Computed values

GGA-PBEsol run on Zr2Sn2FeCo [P4212] finished: ρ = 8.534 g/cm³, avg. NN distance r_NN = 2.566 Å, unit-cell edge length a = 6.531 Å, unit-cell edge length c = 4.877 Å, ⟨d_NN⟩ (Sn site, 15-fold coordination) = 3.099 Å
r2SCAN meta-GGA run on Ta2Nb2Ru5 [Immm, #71] finished: ρ = 12.50 g/cm³, avg. NN distance r_NN = 2.646 Å, unit-cell edge length a = 3.973 Å, lattice constant b = 8.385 Å, unit-cell edge length c = 8.400 Å, ⟨d_NN⟩ (Ru site, 12-fold coordination) = 2.761 Å